Relaxed structures from a DFT study of N on Si's site at the Si core of the basal 90° Shockley partial in SiC (P63mc)

They can include metastable forms and reference structures, such as a clean host or a free molecule. Learned potentials proposed many of the starting structures, and made any amorphous part.

The defect in the dipole's cell (C448NSi447, charge +1), relaxed in r2SCAN:
896
Lattice="19.5527 -20.1928 -1.5565 17.7566 20.1928 1.5522 0 0 12.3107" pbc="T T T"
Si 8.973 -2.387 -0.185
C 8.888 -5.506 -0.063
C 17.57 -17.964 -0.01
Si 19.366 -17.341 -0.006
C 19.451 -15.448 -0.008
Si 15.939 -14.792 -0.006
Si 21.241 -14.822 -0.01
C 15.969 -12.904 -0.009
C 21.282 -12.92 -0.013
Si 14.207 -12.272 -0.008
Si 19.511 -12.286 -0.011
Si 24.852 -12.308 -0.02
C 14.204 -10.402 -0.011
C 19.52 -10.395 -0.011
C 24.865 -10.395 -0.015
Si 12.428 -9.79 -0.013
Si 17.742 -9.765 -0.011
Si 23.085 -9.752 -0.013
Si 28.431 -9.758 -0.017
C 12.41 -7.918 -0.019
C 17.72 -7.872 -0.011
C 23.079 -7.838 -0.012
C 28.44 -7.825 -0.011
Si 8.882 -7.355 -0.034
Si 14.17 -7.282 -0.012
Si 19.489 -7.24 -0.011
Si 24.861 -7.19 -0.012
Si 30.233 -7.205 -0.017
C 14.129 -5.406 -0.01
C 19.437 -5.35 -0.011
C 24.838 -5.268 -0.01
C 30.257 -5.284 -0.021
Si 10.643 -4.888 -0.019
Si 5.407 -4.813 -0.021
Si 15.874 -4.748 -0.008
Si 21.202 -4.706 -0.013
Si 32.078 -4.69 -0.01
Si 26.626 -4.589 0.011
C 10.652 -3.057 -0.01
C 5.487 -2.927 -0.018
C 15.774 -2.857 -0.002
C 21.09 -2.81 -0.017
C 32.155 -2.779 -0.012
Si 13.988 -2.254 0.001
Si 3.786 -2.239 0.012
Si 19.268 -2.198 -0.01
Si 24.654 -2.108 -0.009
Si 30.368 -2.119 -0.023
C 13.786 -0.366 0.025
C 19.065 -0.313 -0.007
C 36.001 -0.303 0
C 26.587 -2.604 0.05
C 4.049 -0.346 0.073
Si 5.929 0.243 0.124
Si 11.991 0.229 0.07
Si 27.236 0.564 0.32
Si 9.404 0.204 1.201
C 8.069 -3.029 1.362
Si 25.119 0.53 1.367
C 8.966 2.096 1.413
C 20.224 -17.979 1.536
Si 22.036 -17.362 1.538
C 22.116 -15.465 1.53
C 16.804 -15.432 1.531
Si 18.584 -14.806 1.53
Si 23.918 -14.85 1.522
C 13.326 -12.882 1.531
C 18.622 -12.911 1.528
C 23.952 -12.937 1.521
Si 16.857 -12.279 1.529
Si 22.178 -12.293 1.525
C 11.548 -10.412 1.528
C 16.859 -10.397 1.527
C 22.191 -10.391 1.526
C 27.538 -10.404 1.521
Si 9.771 -9.811 1.525
Si 15.084 -9.775 1.528
Si 20.408 -9.76 1.527
Si 25.759 -9.751 1.523
C 9.763 -7.947 1.512
C 15.062 -7.893 1.526
C 20.393 -7.859 1.528
C 25.761 -7.824 1.526
Si 11.528 -7.326 1.526
Si 16.824 -7.256 1.528
Si 22.169 -7.222 1.527
Si 27.545 -7.178 1.529
C 6.255 -5.458 1.516
C 11.508 -5.466 1.529
C 16.773 -5.371 1.53
C 22.124 -5.326 1.526
C 27.552 -5.246 1.536
Si 8.028 -4.878 1.457
Si 13.241 -4.787 1.529
Si 18.527 -4.726 1.529
Si 23.896 -4.669 1.527
Si 29.381 -4.651 1.533
C 2.883 -2.871 1.543
C 13.167 -2.897 1.54
C 18.415 -2.833 1.53
C 23.792 -2.772 1.522
C 29.45 -2.751 1.535
Si 6.37 -2.359 1.527
Si 11.395 -2.311 1.525
Si 16.611 -2.217 1.538
Si 21.949 -2.175 1.523
Si 33.111 -2.175 1.533
C 21.726 -0.291 1.512
C 33.341 -0.279 1.507
Si 19.91 0.329 1.53
Si 35.153 0.339 1.528
C 14.384 2.178 1.548
C 19.734 2.22 1.536
C 24.927 2.374 1.542
Si 5.179 2.797 1.545
Si 10.752 2.758 1.514
Si 16.156 2.822 1.543
Si 21.476 2.863 1.533
C 5.246 4.699 1.536
C 10.687 4.661 1.53
C 16.069 4.712 1.54
C 21.402 4.747 1.541
C 31.921 4.781 1.549
Si 7.055 5.309 1.508
Si 12.469 5.316 1.538
Si 17.839 5.355 1.54
Si 23.151 5.401 1.549
C 7.076 7.232 1.526
C 12.443 7.228 1.54
C 17.799 7.25 1.542
C 23.122 7.278 1.546
C 28.428 7.321 1.546
Si 10.653 7.856 1.537
Si 16.012 7.87 1.542
Si 21.343 7.886 1.543
Si 26.651 7.911 1.548
C 10.656 9.776 1.541
C 16.006 9.766 1.543
C 21.329 9.763 1.542
C 26.642 9.771 1.538
Si 14.228 10.403 1.543
Si 19.558 10.395 1.543
Si 24.866 10.38 1.54
C 24.865 12.247 1.535
C 14.249 12.312 1.546
C 19.571 12.286 1.545
Si 16.039 12.93 1.547
Si 21.346 12.897 1.542
C 21.387 14.78 1.544
Si 27.662 -2.074 1.603
C 11.155 -0.421 1.591
C 1.336 -0.316 1.555
C 16.397 -0.331 1.555
Si 3.147 0.303 1.57
Si 14.572 0.285 1.58
Si 29.921 0.402 1.55
C 3.348 2.194 1.553
C 30.084 2.292 1.568
Si 31.858 2.9 1.555
Si 26.666 2.997 1.614
C 26.669 4.846 1.578
Si 28.428 5.462 1.555
C 16.092 14.826 1.55
Si 17.889 15.449 1.551
C 17.998 17.347 1.558
Si 16.251 17.994 1.556
C 28.154 -0.224 1.74
C 6.741 -0.523 1.759
C 8.275 -0.527 2.471
Si 8.806 -2.358 2.905
Si 8.881 -7.342 3.046
C 8.877 -5.482 3.02
Si 10.616 -4.832 3.049
Si 24.693 -2.118 3.036
C 24.452 -0.233 2.981
C 30.815 -0.248 3.032
Si 22.575 0.362 3.036
Si 7.94 2.72 2.972
C 7.952 4.643 3.026
C 17.568 -17.964 3.072
Si 19.363 -17.34 3.073
C 19.449 -15.447 3.07
Si 15.95 -14.779 3.071
Si 21.24 -14.821 3.068
C 15.976 -12.896 3.069
C 21.281 -12.919 3.065
Si 14.209 -12.275 3.071
Si 19.51 -12.286 3.067
Si 24.854 -12.31 3.057
C 14.206 -10.404 3.068
C 19.519 -10.394 3.067
C 24.866 -10.395 3.062
Si 12.431 -9.795 3.066
Si 17.741 -9.765 3.067
Si 23.084 -9.754 3.065
Si 28.43 -9.755 3.062
C 12.417 -7.928 3.06
C 17.72 -7.873 3.067
C 23.077 -7.841 3.066
C 28.438 -7.82 3.07
Si 14.172 -7.284 3.063
Si 19.489 -7.24 3.067
Si 24.858 -7.195 3.066
Si 30.232 -7.203 3.074
C 14.133 -5.407 3.063
C 19.437 -5.35 3.067
C 24.833 -5.282 3.064
C 30.258 -5.284 3.083
Si 5.407 -4.819 3.066
Si 15.874 -4.746 3.069
Si 21.202 -4.706 3.065
Si 32.084 -4.697 3.076
Si 26.621 -4.613 3.072
C 5.492 -2.941 3.074
C 10.573 -2.938 3.055
C 15.771 -2.853 3.075
C 21.088 -2.813 3.061
C 32.176 -2.8 3.083
C 26.578 -2.678 3.075
Si 3.781 -2.248 3.082
Si 13.979 -2.248 3.083
Si 19.268 -2.199 3.067
Si 30.409 -2.112 3.076
C 13.701 -0.366 3.138
C 3.967 -0.35 3.113
C 19.06 -0.315 3.063
C 35.984 -0.301 3.082
Si 5.762 0.24 3.148
Si 0.495 0.322 3.098
Si 17.254 0.311 3.08
Si 32.557 0.364 3.065
C 6.065 2.131 3.068
C 11.663 2.12 3.085
C 17.075 2.204 3.078
C 22.364 2.245 3.075
C 32.707 2.256 3.084
Si 13.454 2.783 3.088
Si 18.829 2.843 3.074
Si 24.079 2.923 3.096
Si 34.484 2.874 3.082
Si 29.277 3.005 3.103
C 13.377 4.682 3.079
C 18.745 4.729 3.078
C 24.037 4.793 3.098
C 29.302 4.853 3.088
Si 9.758 5.28 3.064
Si 15.157 5.335 3.08
Si 20.503 5.372 3.079
Si 25.784 5.445 3.111
Si 31.072 5.441 3.087
C 9.757 7.211 3.074
C 15.122 7.24 3.081
C 20.465 7.26 3.081
C 25.771 7.308 3.094
Si 7.977 7.865 3.069
Si 13.332 7.861 3.081
Si 18.684 7.878 3.08
Si 23.995 7.902 3.086
Si 29.311 7.92 3.085
C 13.331 9.769 3.082
C 18.672 9.765 3.082
C 23.983 9.767 3.08
Si 11.552 10.421 3.081
Si 16.898 10.399 3.082
Si 22.211 10.389 3.081
C 11.566 12.347 3.084
C 16.917 12.298 3.085
C 22.216 12.269 3.081
Si 18.698 12.918 3.085
Si 23.989 12.867 3.074
Si 13.364 12.952 3.084
C 18.75 14.808 3.088
C 13.407 14.854 3.086
Si 20.537 15.427 3.086
Si 15.219 15.467 3.089
C 15.32 17.368 3.092
Si 18.906 17.979 3.098
Si 11.821 0.22 3.186
C 27.529 2.382 3.157
Si 27.872 0.575 3.451
Si 8.337 0.213 4.293
C 8.055 -3.008 4.496
Si 29.959 0.546 4.485
C 8.794 2.082 4.503
C 20.223 -17.978 4.612
Si 22.033 -17.358 4.613
C 22.115 -15.463 4.605
C 16.801 -15.434 4.61
Si 18.582 -14.808 4.61
Si 23.917 -14.848 4.597
C 13.322 -12.89 4.609
C 18.621 -12.912 4.607
C 23.952 -12.936 4.597
Si 16.856 -12.279 4.608
Si 22.177 -12.293 4.603
C 11.548 -10.415 4.606
C 16.859 -10.397 4.608
C 22.19 -10.392 4.604
C 27.538 -10.405 4.598
Si 9.772 -9.811 4.6
Si 15.084 -9.774 4.607
Si 20.409 -9.759 4.605
Si 25.759 -9.751 4.602
C 9.765 -7.949 4.585
C 15.062 -7.891 4.605
C 20.393 -7.858 4.606
C 25.759 -7.825 4.605
Si 11.527 -7.324 4.59
Si 16.823 -7.255 4.606
Si 22.17 -7.221 4.605
Si 27.541 -7.173 4.612
C 6.256 -5.464 4.598
C 11.506 -5.46 4.582
C 16.772 -5.371 4.607
C 22.127 -5.322 4.604
C 27.531 -5.233 4.625
Si 8.019 -4.869 4.556
Si 13.247 -4.798 4.602
Si 18.527 -4.725 4.606
Si 23.904 -4.665 4.601
Si 29.336 -4.603 4.609
C 2.885 -2.865 4.623
C 13.181 -2.918 4.611
C 18.415 -2.833 4.607
C 23.816 -2.761 4.59
C 29.333 -2.628 4.609
Si 11.414 -2.365 4.625
Si 6.374 -2.3 4.609
Si 16.613 -2.217 4.613
Si 21.954 -2.172 4.595
Si 33.118 -2.174 4.616
C 1.348 -0.316 4.646
C 16.412 -0.331 4.619
C 21.71 -0.292 4.568
C 33.339 -0.28 4.625
Si 14.598 0.287 4.637
Si 19.901 0.328 4.594
Si 35.147 0.34 4.628
Si 25.134 0.389 4.6
C 3.362 2.189 4.637
C 14.4 2.18 4.621
C 19.726 2.219 4.611
C 24.965 2.282 4.632
C 30.141 2.392 4.629
Si 10.683 2.685 4.598
Si 5.199 2.783 4.629
Si 16.164 2.824 4.618
Si 21.466 2.864 4.611
Si 31.892 2.941 4.624
C 10.654 4.621 4.609
C 5.253 4.689 4.616
C 16.074 4.714 4.617
C 21.398 4.748 4.618
C 31.94 4.81 4.623
Si 7.062 5.295 4.588
Si 12.452 5.296 4.615
Si 17.842 5.356 4.617
Si 23.144 5.412 4.625
Si 28.427 5.449 4.636
C 7.079 7.225 4.604
C 12.434 7.218 4.617
C 17.8 7.251 4.619
C 23.118 7.285 4.624
C 28.427 7.313 4.626
Si 10.651 7.857 4.614
Si 16.014 7.871 4.619
Si 21.341 7.888 4.621
Si 26.652 7.909 4.631
C 10.655 9.778 4.618
C 16.006 9.766 4.621
C 21.328 9.764 4.62
C 26.642 9.768 4.619
Si 14.228 10.405 4.621
Si 19.557 10.395 4.621
Si 24.868 10.382 4.618
C 14.248 12.314 4.623
C 19.57 12.286 4.623
C 24.866 12.251 4.613
Si 16.038 12.931 4.624
Si 21.345 12.896 4.621
C 16.091 14.827 4.627
C 21.386 14.778 4.623
Si 17.888 15.451 4.628
C 17.996 17.351 4.635
Si 16.246 17.995 4.634
Si 27.388 -2.066 4.679
C 6.591 -0.403 4.689
Si 3.173 0.298 4.67
Si 26.67 2.974 4.681
C 26.666 4.83 4.655
C 11.025 -0.535 4.835
C 26.914 -0.234 4.828
C 9.482 -0.555 5.512
Si 8.973 -2.387 5.97
C 17.567 -17.965 6.149
C 19.45 -15.449 6.148
Si 15.939 -14.792 6.148
Si 21.241 -14.823 6.146
C 15.968 -12.905 6.146
C 21.281 -12.92 6.143
Si 14.204 -12.276 6.147
Si 19.511 -12.287 6.145
Si 24.852 -12.308 6.135
C 14.203 -10.404 6.145
C 19.52 -10.395 6.144
C 24.865 -10.395 6.14
Si 12.428 -9.792 6.143
Si 17.742 -9.765 6.145
Si 23.083 -9.754 6.142
Si 28.431 -9.758 6.138
C 12.411 -7.919 6.137
C 17.72 -7.872 6.145
C 23.076 -7.841 6.144
C 28.439 -7.826 6.145
Si 8.882 -7.355 6.121
Si 14.17 -7.282 6.143
Si 19.489 -7.24 6.145
Si 24.857 -7.195 6.144
Si 30.231 -7.202 6.139
C 8.888 -5.506 6.092
C 14.13 -5.406 6.145
C 19.437 -5.35 6.145
C 24.83 -5.278 6.149
C 30.253 -5.278 6.138
Si 10.643 -4.888 6.136
Si 5.407 -4.813 6.135
Si 15.874 -4.748 6.147
Si 21.201 -4.705 6.142
Si 32.074 -4.686 6.146
C 10.652 -3.057 6.146
C 5.487 -2.927 6.137
C 21.09 -2.809 6.137
C 32.147 -2.776 6.145
Si 19.268 -2.197 6.144
Si 30.357 -2.104 6.134
C 19.064 -0.312 6.145
C 24.242 -0.26 6.095
C 30.585 -0.21 6.114
Si 22.494 0.352 6.122
Si 32.471 0.378 6.142
C 11.689 2.122 6.141
C 22.348 2.244 6.148
Si 7.951 2.723 6.09
C 7.956 4.646 6.125
Si 9.758 5.284 6.144
Si 7.977 7.865 6.146
Si 19.365 -17.341 6.151
Si 26.618 -4.609 6.191
C 15.775 -2.857 6.152
Si 13.989 -2.254 6.156
Si 3.786 -2.239 6.168
Si 24.641 -2.114 6.163
C 13.787 -0.366 6.18
C 4.049 -0.346 6.228
C 35.993 -0.302 6.161
Si 11.991 0.229 6.225
Si 0.489 0.323 6.174
Si 17.245 0.311 6.161
C 6.096 2.141 6.184
C 17.072 2.203 6.159
C 27.523 2.347 6.23
C 32.692 2.258 6.163
Si 13.466 2.795 6.151
Si 18.828 2.84 6.155
Si 24.065 2.931 6.151
Si 34.478 2.87 6.163
Si 29.272 2.952 6.178
C 13.382 4.689 6.154
C 18.743 4.728 6.157
C 24.031 4.796 6.161
C 29.295 4.818 6.173
Si 15.16 5.339 6.155
Si 20.502 5.372 6.158
Si 25.787 5.422 6.192
Si 31.064 5.428 6.163
C 9.758 7.213 6.151
C 15.123 7.241 6.157
C 20.464 7.26 6.16
C 25.774 7.292 6.176
Si 13.333 7.86 6.155
Si 18.683 7.878 6.159
Si 23.996 7.896 6.165
Si 29.31 7.917 6.163
C 13.332 9.768 6.158
C 18.672 9.765 6.16
C 23.985 9.763 6.158
Si 11.553 10.417 6.158
Si 16.897 10.399 6.16
Si 22.211 10.387 6.159
C 11.57 12.338 6.163
C 16.916 12.299 6.163
C 22.217 12.267 6.158
Si 13.366 12.95 6.165
Si 18.698 12.918 6.162
Si 23.99 12.864 6.153
C 18.75 14.81 6.165
C 13.412 14.852 6.17
Si 20.537 15.429 6.164
Si 15.22 15.467 6.168
C 15.325 17.367 6.174
Si 18.907 17.98 6.178
C 26.565 -2.659 6.261
Si 5.929 0.243 6.279
Si 27.175 0.546 6.571
Si 9.405 0.204 7.356
C 8.069 -3.029 7.518
Si 8.028 -4.878 7.612
Si 25.07 0.527 7.559
C 8.967 2.096 7.568
C 20.224 -17.98 7.692
Si 22.037 -17.362 7.694
C 22.116 -15.465 7.686
C 16.799 -15.434 7.687
Si 18.582 -14.807 7.686
Si 23.918 -14.85 7.678
C 13.32 -12.893 7.686
C 18.62 -12.912 7.684
C 23.952 -12.937 7.676
Si 16.855 -12.282 7.684
Si 22.177 -12.294 7.681
C 11.548 -10.416 7.683
C 16.858 -10.399 7.683
C 22.19 -10.392 7.682
C 27.539 -10.405 7.677
Si 9.772 -9.81 7.68
Si 15.084 -9.776 7.683
Si 20.408 -9.761 7.683
Si 25.759 -9.753 7.679
C 9.764 -7.946 7.667
C 15.062 -7.894 7.681
C 20.391 -7.861 7.683
C 25.761 -7.828 7.682
Si 11.528 -7.326 7.681
Si 16.824 -7.256 7.683
Si 22.166 -7.225 7.683
Si 27.546 -7.186 7.688
C 6.255 -5.458 7.671
C 11.508 -5.465 7.684
C 16.773 -5.371 7.685
C 22.119 -5.329 7.683
C 27.553 -5.261 7.702
Si 13.241 -4.787 7.684
Si 18.526 -4.725 7.684
Si 23.89 -4.675 7.685
Si 29.371 -4.644 7.687
C 2.883 -2.871 7.698
C 13.168 -2.896 7.695
C 18.414 -2.832 7.684
C 23.777 -2.779 7.686
C 29.431 -2.727 7.696
Si 6.37 -2.359 7.682
Si 11.395 -2.311 7.68
Si 16.611 -2.216 7.693
Si 21.937 -2.175 7.682
Si 33.106 -2.175 7.687
C 11.155 -0.421 7.746
C 1.337 -0.317 7.71
C 16.396 -0.331 7.71
C 21.7 -0.292 7.679
C 33.32 -0.279 7.678
Si 3.147 0.303 7.725
Si 14.572 0.285 7.736
Si 19.897 0.328 7.69
Si 35.143 0.339 7.692
Si 29.897 0.428 7.724
C 3.348 2.194 7.708
C 14.384 2.178 7.703
C 19.728 2.22 7.694
C 30.09 2.298 7.719
C 24.906 2.374 7.705
Si 5.179 2.797 7.7
Si 10.752 2.758 7.669
Si 16.155 2.822 7.698
Si 21.469 2.865 7.691
Si 31.861 2.903 7.702
C 5.246 4.699 7.691
C 10.687 4.661 7.685
C 16.069 4.712 7.695
C 21.398 4.747 7.698
C 31.92 4.781 7.703
Si 7.055 5.309 7.663
Si 12.469 5.316 7.693
Si 17.838 5.355 7.696
Si 23.146 5.402 7.705
Si 28.426 5.445 7.709
C 7.076 7.232 7.681
C 12.443 7.228 7.695
C 17.798 7.25 7.697
C 23.119 7.278 7.703
C 28.425 7.309 7.702
Si 10.653 7.855 7.692
Si 16.012 7.87 7.697
Si 21.341 7.886 7.699
Si 26.652 7.91 7.708
C 10.656 9.776 7.696
C 16.006 9.766 7.699
C 21.329 9.763 7.698
C 26.644 9.769 7.695
Si 14.228 10.403 7.699
Si 19.557 10.395 7.698
Si 24.867 10.379 7.696
C 24.865 12.247 7.691
C 14.249 12.311 7.702
C 19.571 12.286 7.7
Si 16.039 12.93 7.702
Si 21.346 12.897 7.698
C 16.091 14.826 7.706
C 21.387 14.779 7.699
Si 17.889 15.45 7.706
C 17.997 17.348 7.713
Si 16.249 17.995 7.712
Si 27.641 -2.057 7.814
Si 26.664 2.927 7.768
C 26.678 4.798 7.754
C 6.742 -0.523 7.914
C 28.128 -0.133 8.101
C 8.275 -0.527 8.627
Si 8.806 -2.358 9.061
C 24.42 -0.241 9.146
Si 7.94 2.719 9.127
C 17.565 -17.965 9.227
Si 19.363 -17.34 9.228
C 19.448 -15.448 9.225
Si 15.943 -14.787 9.226
Si 21.239 -14.821 9.223
C 15.971 -12.903 9.224
C 21.28 -12.919 9.22
Si 14.206 -12.278 9.225
Si 19.51 -12.287 9.223
Si 24.854 -12.31 9.213
C 14.205 -10.407 9.222
C 19.519 -10.395 9.222
C 24.866 -10.396 9.218
Si 12.431 -9.796 9.22
Si 17.741 -9.766 9.223
Si 23.084 -9.755 9.22
Si 28.431 -9.758 9.218
C 12.417 -7.929 9.215
C 17.719 -7.874 9.222
C 23.076 -7.843 9.221
C 28.44 -7.826 9.227
Si 8.881 -7.342 9.201
Si 14.172 -7.284 9.218
Si 19.488 -7.241 9.222
Si 24.857 -7.198 9.221
Si 30.232 -7.204 9.227
C 8.877 -5.482 9.175
C 14.133 -5.407 9.218
C 19.434 -5.352 9.223
C 24.831 -5.285 9.221
C 30.258 -5.28 9.234
Si 5.407 -4.819 9.221
Si 10.617 -4.832 9.204
Si 15.873 -4.746 9.224
Si 21.198 -4.708 9.221
Si 32.083 -4.695 9.229
Si 26.619 -4.621 9.23
C 5.493 -2.941 9.229
C 10.574 -2.937 9.21
C 15.771 -2.853 9.23
C 21.081 -2.815 9.22
C 32.172 -2.794 9.236
C 26.565 -2.685 9.244
Si 3.782 -2.248 9.237
Si 13.979 -2.248 9.239
Si 19.263 -2.199 9.225
Si 24.676 -2.123 9.197
Si 30.403 -2.12 9.233
C 19.052 -0.315 9.224
C 35.988 -0.301 9.237
C 30.747 -0.241 9.219
Si 17.25 0.311 9.238
Si 22.557 0.36 9.199
Si 32.537 0.369 9.233
C 6.065 2.131 9.223
C 11.662 2.12 9.24
C 17.073 2.204 9.235
C 22.359 2.245 9.233
C 32.694 2.255 9.242
Si 13.454 2.783 9.243
Si 18.827 2.843 9.231
Si 34.48 2.872 9.239
Si 29.276 2.977 9.244
C 7.953 4.643 9.181
C 13.377 4.682 9.234
C 18.743 4.73 9.234
C 29.289 4.824 9.245
Si 9.758 5.28 9.219
Si 15.157 5.335 9.236
Si 20.5 5.373 9.236
Si 31.064 5.427 9.24
C 9.757 7.21 9.229
C 15.122 7.239 9.236
C 20.464 7.261 9.237
C 25.772 7.297 9.248
Si 7.977 7.864 9.224
Si 13.332 7.861 9.236
Si 18.682 7.878 9.236
Si 23.995 7.898 9.241
Si 29.308 7.915 9.24
C 13.331 9.769 9.238
C 18.672 9.765 9.237
C 23.984 9.764 9.235
Si 11.552 10.42 9.235
Si 16.898 10.399 9.238
Si 22.211 10.388 9.236
C 11.566 12.347 9.239
C 16.917 12.298 9.24
C 22.216 12.268 9.236
Si 18.698 12.918 9.24
Si 23.99 12.866 9.229
Si 13.364 12.953 9.239
C 18.75 14.808 9.243
C 13.406 14.856 9.241
Si 20.537 15.427 9.241
Si 15.218 15.468 9.244
C 15.317 17.37 9.247
C 13.702 -0.366 9.293
C 3.968 -0.35 9.267
Si 5.763 0.24 9.303
Si 11.821 0.22 9.341
Si 0.497 0.322 9.252
C 27.571 2.182 9.341
Si 24.069 2.932 9.25
C 24.032 4.797 9.254
Si 25.785 5.43 9.265
Si 18.907 17.979 9.252
N 27.899 0.642 9.559
Si 8.338 0.213 10.449
Si 29.952 0.549 10.649
C 9.764 -7.948 10.74
Si 11.527 -7.324 10.745
C 11.506 -5.46 10.737
Si 8.019 -4.869 10.711
C 8.055 -3.008 10.651
C 23.809 -2.766 10.747
C 21.704 -0.295 10.727
C 27.09 -0.104 10.747
Si 25.182 0.413 10.698
C 8.794 2.082 10.658
Si 7.062 5.295 10.743
C 20.224 -17.978 10.766
Si 22.034 -17.358 10.768
C 22.116 -15.463 10.76
C 16.798 -15.435 10.765
Si 18.581 -14.808 10.764
Si 23.917 -14.848 10.753
C 13.323 -12.89 10.765
C 18.62 -12.913 10.762
C 23.952 -12.936 10.752
Si 16.854 -12.281 10.763
Si 22.177 -12.293 10.758
C 11.549 -10.413 10.759
C 16.858 -10.399 10.762
C 22.19 -10.392 10.76
C 27.538 -10.406 10.754
Si 9.772 -9.811 10.754
Si 15.083 -9.774 10.761
Si 20.409 -9.76 10.761
Si 25.759 -9.752 10.757
C 15.061 -7.892 10.759
C 20.393 -7.859 10.761
C 25.76 -7.825 10.761
Si 16.823 -7.256 10.761
Si 22.169 -7.221 10.76
Si 27.542 -7.177 10.766
C 6.256 -5.464 10.753
C 16.771 -5.371 10.763
C 22.126 -5.324 10.76
C 27.536 -5.237 10.775
Si 13.247 -4.798 10.758
Si 18.525 -4.726 10.762
Si 23.901 -4.667 10.757
Si 29.339 -4.611 10.762
C 2.886 -2.866 10.778
C 13.181 -2.918 10.767
C 18.413 -2.833 10.764
C 29.347 -2.639 10.756
Si 11.414 -2.365 10.78
Si 6.374 -2.3 10.765
Si 16.612 -2.217 10.769
Si 21.949 -2.175 10.751
Si 33.122 -2.176 10.77
Si 27.439 -2.018 10.775
C 6.591 -0.403 10.844
C 1.352 -0.317 10.8
C 16.41 -0.331 10.776
C 33.344 -0.281 10.772
Si 3.175 0.298 10.824
Si 14.597 0.287 10.794
Si 19.898 0.328 10.753
Si 35.153 0.338 10.779
C 3.363 2.189 10.792
C 14.4 2.181 10.777
C 19.725 2.219 10.768
C 24.969 2.29 10.775
C 30.095 2.356 10.784
Si 10.683 2.685 10.753
Si 5.2 2.783 10.784
Si 16.163 2.825 10.774
Si 21.465 2.865 10.769
Si 26.687 2.933 10.836
Si 31.877 2.925 10.779
C 10.654 4.62 10.765
C 5.253 4.688 10.771
C 16.073 4.714 10.773
C 21.396 4.749 10.774
C 26.679 4.797 10.79
C 31.924 4.793 10.78
Si 12.452 5.296 10.77
Si 17.841 5.356 10.773
Si 23.141 5.414 10.781
Si 28.429 5.441 10.791
C 7.079 7.224 10.759
C 12.435 7.217 10.772
C 17.8 7.251 10.775
C 23.116 7.286 10.779
C 28.427 7.307 10.781
Si 10.652 7.856 10.769
Si 16.013 7.871 10.774
Si 21.339 7.889 10.776
Si 26.652 7.909 10.781
C 10.656 9.776 10.773
C 16.006 9.766 10.776
C 21.328 9.765 10.775
C 26.644 9.768 10.772
Si 14.229 10.406 10.776
Si 19.556 10.396 10.776
Si 24.868 10.381 10.773
C 14.248 12.315 10.778
C 19.57 12.286 10.778
C 24.866 12.251 10.768
Si 16.039 12.931 10.779
Si 21.346 12.896 10.776
C 16.091 14.827 10.782
C 21.386 14.778 10.778
Si 17.889 15.451 10.783
C 17.996 17.35 10.79
Si 16.247 17.995 10.788
C 11.025 -0.535 10.991
C 9.482 -0.555 11.667
C 24.294 -0.256 12.21
C 30.59 -0.218 12.236
Si 7.951 2.723 12.246
Si 0.494 0.323 12.327
Si 17.246 0.311 12.318
Si 22.522 0.351 12.26
Si 32.491 0.379 12.286
C 6.096 2.141 12.34
C 11.689 2.121 12.296
C 17.072 2.203 12.315
C 22.359 2.243 12.299
C 32.683 2.257 12.316
Si 13.466 2.795 12.307
Si 18.828 2.84 12.311
Si 24.074 2.93 12.304
Si 34.476 2.87 12.318
C 7.956 4.646 12.281
C 13.382 4.689 12.31
C 18.743 4.728 12.313
C 24.035 4.796 12.311
C 29.298 4.823 12.33
Si 9.758 5.284 12.299
Si 15.16 5.339 12.31
Si 20.502 5.372 12.314
Si 25.79 5.426 12.332
Si 31.064 5.429 12.324
C 9.758 7.213 12.306
C 15.123 7.241 12.312
C 20.464 7.26 12.315
C 25.775 7.295 12.319
Si 7.977 7.864 12.301
Si 13.333 7.86 12.31
Si 18.683 7.878 12.314
Si 23.996 7.897 12.317
Si 29.311 7.919 12.317
C 13.332 9.768 12.313
C 18.672 9.765 12.315
C 23.985 9.764 12.312
Si 11.554 10.416 12.313
Si 16.897 10.399 12.315
Si 22.211 10.387 12.314
C 11.571 12.338 12.316
C 16.916 12.299 12.318
C 22.217 12.267 12.313
Si 13.367 12.95 12.319
Si 18.698 12.918 12.317
Si 23.99 12.864 12.308
C 18.75 14.809 12.32
C 13.412 14.853 12.323
Si 20.537 15.429 12.319
Si 15.222 15.466 12.323
C 15.326 17.367 12.328
Si 18.909 17.98 12.332
C 27.526 2.377 12.398
Si 29.266 2.962 12.354
